First-principles data

Q: What does HSE06 ΔSCF on r2SCAN geometries give for a hydroxyl's O at an O vacancy holding two H (charge +2) in amorphous InGaZnO4 (cooled at 270 K/ps) (remark: a learned potential made the glass; some sites include a lasting rearrangement of the glass)?
A: The O 1s XPS BE shift variability between sites (1 SD, n = 8) is 0.41 eV.